Simulation summary

Crystal  Space group  Method  Remark  Calculated band gap [eV]
ZnCl2  P-3m1  HSE06+D3  -  5.8
Cs4FeRuO6  C2  r2SCAN+U  -  0.9
RaPrCuS3  Cmcm  HSE06  4f levels left out  2.1
TlCuCdS2  I-4m2  HSE06  -  1.7
Ba8Al16O31  P1  r2SCAN  -  2.7
CuAu2TaTe4  P-42m  r2SCAN+rVV10  -  1.1
Sc3AlH  Pm-3m  r2SCAN  -  0.0
GaTeI  P3m1  HSE06+D3  -  1.8